Computed values

Crystal; Symmetry; measured; Theory; Formation energy per atom [eV/atom]
Al2O3; P-4m2; Al2O3 (α, R-3c): formation enthalpy = -399 kcal/mol (298 K); SevenNet-l3i5 (machine-learned potential); -2.37